First-principles data

formula, symmetry, method, mixing energy relative to Pt and Ir in the Fm-3m structure [meV/atom]
Ir3Pt, #221, PET-OMAD-S (machine-learned potential), 74.50